DFT results

Formula  Symmetry  Functional  Calculated energy band gap [eV]
Li2SrAg2Sb2  R-3m, No. 166  HSE06  0.00